Computed values

According to r2SCAN+rVV10, Cs3Ce2AgSe6 (C2/m) has an EFG V_zz (Ag) of 2.52 ×10²¹ V/m², an Ag quadrupolar asymmetry parameter η_Q of 0.66, an EFG V_zz (Ce) of 3.82 ×10²¹ V/m² and a Ce quadrupolar asymmetry parameter η_Q of 0.17.
According to r²SCAN, lithium niobium oxide (Li15Nb16O48) (R3) has a g(E_F) of 0.21 per eV per atom.
At the HSE06 level, RbAcMo2O7 (P4/mmm) shows a calculated energy band gap of 1.76 eV.
According to r²SCAN, Y6PtSe3S2 (C2/m) has an unscreened Drude plasma energy of 2.63 eV, a minimum unscreened ħω_p over polarizations of 1.92 eV, a lowest plasmon excitation energy of 16.57 eV, a quasi-static Q_LSPR (−ε_1/ε_2) at 633 nm of 0.42, a fraction of incident sunlight absorbed by an opaque specimen of 49 % and a visible transmittance T_vis at a film thickness of 10 nm of 60 %.
At the r²SCAN level, intermetallic PdAg2Zn9 (P-1) shows an EFG V_zz (Pd) of -1.93 ×10²¹ V/m², a Pd quadrupolar asymmetry parameter η_Q of 0.85, a modulus of the palladium nuclear quadrupole coupling e²Qq/h of 30.8 MHz, a highest-frequency Pd NQR line of 8.35 MHz, an EFG V_zz (Ag) of 2.02 ×10²¹ V/m² and an Ag quadrupolar asymmetry parameter η_Q of 0.74.
According to r²SCAN, Ti5C4O (Immm) has a plasma frequency ω_p of 4.26 eV, a square root of the mean-square Fermi velocity of 5.14 ×10⁵ m/s, a ρλ of 15.0 ×10⁻¹⁶ Ω m², a lowest Drude plasma frequency of 2.68 eV, an ω_p,max of 5.45 eV and a best-axis ρλ of 10.0 ×10⁻¹⁶ Ω m².
According to r²SCAN, copper nickel sulfide (CuNi2S3) (Fdd2) has a 3d-projected electron count per Cu site in the occupied bands of 9.6, a mean energy of the filled copper 3d states measured from the Fermi level of -2.65 eV, a 3d-projected electron count per Ni site in the occupied bands of 8.6, a mean energy of the filled nickel 3d states measured from the Fermi level of -2.53 eV, a 3p-projected electron count per S site in the occupied bands of 4.7 and a mean energy of the filled sulfur 3p states measured from the Fermi level of -4.21 eV.
According to r²SCAN, potassium platinum germanide (KPtGe2) (Cmcm) has an EFG V_zz (K) of -1.86 ×10²¹ V/m², a K quadrupolar asymmetry parameter η_Q of 0.74, a modulus of the potassium nuclear quadrupole coupling e²Qq/h of 2.72 MHz, a highest-frequency K NQR line of 1.48 MHz, an EFG V_zz (Ge) of -2.99 ×10²¹ V/m² and a Ge quadrupolar asymmetry parameter η_Q of 0.88.
According to r²SCAN, magnesium iridium gallium silicide (Mg4Ir2GaSi) (P-6m2) has a lightness in the CIE L*a*b* color space of 77, an a* value of -2, a CIELAB b* (+ yellow, − blue) of 3 and a CIELAB chroma C* of 3.
According to r²SCAN, Ni5Pt7 (Pm) has a shortest Ni–Pt bond length of 2.52 angstrom, a first-neighbor distance r(Ni–Ni) of 2.55 angstrom and a first-neighbor distance r(Pt–Pt) of 2.67 angstrom.
According to r²SCAN, Y3Au4Zn7 (C2/m) has a Fermi-level DOS including spin-orbit effects of 0.43 per eV per atom.
According to r²SCAN, intermetallic SrMgCu10 (Pmmm) has a g(E_F) of 0.30 per eV per atom.